Calculated properties

rev-vdW-DF2 run on reaction Si3H8* → SiH3SiH2* + SiH3* on Si-terminated PtSi(011) (axes b < a < c) precovered with 15.8 Si per nm², supercell area of 1.58 nm² (remark: this method missed its lab check on clean surfaces' barriers; the search may have missed a lower arrangement of the layer) finished: reaction barrier measured from the adsorbed reactant = 1.00 eV, transition-state energy relative to the gas-phase reactant = 0.44 eV
HSE06 on r2SCAN+rVV10 geometries run on a free-standing (101) film of 8 cation layers cut from polar orthorhombic (Pca21) HfO2, polar axis c, with 1 × (F⁻ added on the positive face and O replaced by F on the negative face) per 36 Å² cell (remark: not checked against measurements; the bare film is only metastable) finished: reaction energy per pair of surface charges added to the bare film, consuming HF and releasing H2O (negative = favorable) = -4.083 eV, change in ionization potential relative to the bare film (from the bulk VBM, averaged over both surfaces) = 0.63 eV
ωB97M-V//r2SCAN+rVV10 run on fluorine-passivated α-Al2O3(0001) with 10.2 fluorine atoms per nm², reaction Al* + F* + HCl(g) → AlCl* + HF(g) at a top Al atom (originally bonded to 3 F and 3 O), rebuilt surface geometry, in-plane cell area 1.37 nm² (remark: not checked against measurements; the surface has many rebuilt forms, and lower ones may exist) finished: reaction energy of the ligand's uptake = 0.00 eV
harmonic transition-state theory on RPBE//rev-vdW-DF2 run on surface reaction CH3OH(ads) → CH3(ads) + OH(ads) on CO-covered Mo(110) (7.1 CO per nm²), supercell area of 1.12 nm² (remark: a lower path, on which other bonds change too, may exist) finished: log10 of the forward rate coefficient in s⁻¹ at 200 °C = -0.3, log10 of the forward rate coefficient in s⁻¹ at 300 °C = 2.2, log10 of the forward rate coefficient in s⁻¹ at 400 °C = 4.0, log10 of the backward rate constant in site⁻¹ s⁻¹ at 300 °C and unit coverages = -9.2
DD-r2SCAN run on monoclinic zirconium(IV) oxide in P2_1/c, diffusion of oxygen-site fluorine via oxygen vacancies, path: the lowest for long-range travel within one plane, charge +1 (remark: a rival form or path lies close; not checked against measurements) finished: pressure derivative of the migration barrier, dE_m/dP = -0.8 Å3, strain derivative of the migration barrier for biaxial strain in the (001) plane (tensile positive) = 3 meV/%, dE_m/dε (uniaxial stress ∥ [100], tensile ε > 0) = -13 meV/%
r2SCAN ΔSCF on HSE06 geometries run on nitrided SiO2/Si(001), N atom (bonded to 3 Si at 1.73 to 1.83 Å; 3.2 Å from the defect's centre; 0.3 Å into the amorphous SiO2 from the interface) at a Si dangling bond (backed by three Si) with N in place of the Si (charge 0; 1.8 Å into the Si from the interface) in a stack (remark: atoms' shifts narrowly missed their lab check; one small model of the interface) finished: N 1s core-level shift relative to the same atom in the defect-free structure = 0.10 eV
DFT-PBEsol run on Sc-doped polar orthorhombic HfO2 (Pca2₁) with Sc on 12.5% of cation sites and charge-compensating vacancies on 3.12% of O sites, +2% biaxially strained (111) film, disorder represented by a single Hf28Sc4O62 SQS, concerted polarization flip via Pbcm as the oxygens pass between cations from one side of their plane to the other (remark: the same calculation in r2SCAN+rVV10 missed its lab check; real films switch at far lower fields) finished: Ec,int from the path's maximum slope, forward direction = 17.5 MV/cm, intrinsic switching field from the maximum slope of the energy path, backward = 18.1 MV/cm
RPBE run on Si diffusing along the (10-13)[1-210] STGB of hcp Ru (remark: the same calculation in r2SCAN missed its lab check) finished: E_segr vs the solute in its ground-state site in bulk Ru (<0 = bound) = -0.66 eV
ωB97X-D3(BJ) run on the reactant complex of the gas-phase ligand exchange NbH3F2 + AlH3 → NbH4F + AlH2F, singlet finished: Nb–F distance (bond broken in the reaction) = 1.86 Å, Mayer bond order of the Nb–F bond broken in the reaction = 0.96, Al–H distance (bond broken in the reaction) = 1.70 Å, Mayer bond order of the Al–H bond broken in the reaction = 0.45, separation of the niobium and hydrogen atoms between which the reaction forms a bond = 1.90 Å, Mayer bond order for the niobium–hydrogen bond established in the course of the reaction = 0.49
DFT-PBEsol run on NiSi (nickel monosilicide) in Pnma, random substitution of nickel by niobium, defect-to-lattice-site ratio 12.0:100, corresponding to 24% of the nickel positions (remark: the lattice partly rebuilt itself on relaxing; a cell changed shape, which a film might not allow; not fully relaxed) finished: RMS atomic displacement from lattice sites = 0.43 Å, largest eigenvalue of the strain tensor relative to the volume-matched perfect crystal, in any cell, accurate to within 2 points = 8.1 %
TASK run on substitutional In on the As site near the In-terminated InAs(001) surface covered with HfO2, IF 1, upper cation-terminated (001) InAs face against HfO2, depth 8.2 Å in InAs, NN: 4 In (remark: one site in one model; the same calculation in HSE06 missed its lab check) finished: U_eff (q = 0) = 0.38 eV, U_eff (q = -1) = 0.35 eV
RPBE run on single Zn adatom at a close-packed step of Au(100) (remark: the same calculation in r2SCAN+rVV10 missed its lab check on metal adatoms) finished: E_ads(step foot) relative to the gas-phase atom (negative = exothermic) = -1.168 eV
r2SCAN-D4//ωB97X-D3(BJ) run on product complex of the gas-phase ligand exchange Zr(N(CH3)2)4 + SiH2Cl2 → Zr(N(CH3)2)3Cl + SiH2ClN(CH3)2, in the singlet electronic state (remark: not checked against measurements) finished: 298 K enthalpy referenced to the isolated reactants = -132.1 kJ mol⁻¹
RPBE ΔSCF on r2SCAN+rVV10 geometries run on adsorbate-free Rh (111) facet, Cl atom (in Cl4Nb; bonded to Nb) of reacted NbCl5 (split into Cl4Nb (on Rh) and Cl (on Rh)), adsorption density 1.01 nm⁻² (remark: not checked against measurements; other products may be lower) finished: ΔEB(Cl 2p3/2) + Φ(adsorbate-free surface), relative to the average over 5 Cl bonded to Nb in gaseous NbCl5 = -2.70 eV
r2SCAN+rVV10 run on zinc-blende-type GaN alloyed with Be and Sn at cation fractions of 25% and 25%, respectively, cell and ions relaxed to zero stress, single Ga24Be12Sn12N48 SQS cell finished: V per cation = 22.43 Å3
r2SCAN on HSE06 geometries run on cubic diamond (carbon), Be_C-Mg_C, spin-1/2 center with charge -1, near-Cs symmetry finished: integrated spin density summed over all Be sites = 0.00 electrons, integrated spin density summed over all C sites = 0.95 electrons, integrated spin density summed over all Mg sites = 0.05 electrons